Calculated properties

* AlMe3 adsorbed on dried amorphous SiO2, with strained, exposed Si and 1.4 free OH per nm², coverage 0.69 per nm², intact: ωB97M-V//r²SCAN+rVV10 (remark: the same calculation in r2SCAN+rVV10 missed its lab check; partly dissociated, with a bond stretched by over 18%; one small patch, and a learned potential made the glass; counts from the monomer, though the vapour can be largely dimers; the surface is metastable, as it has a lower form; at best metastable, as a reacted form is lower in r2SCAN+rVV10) Ead (negative values indicate attraction to the surface) -1.48 eV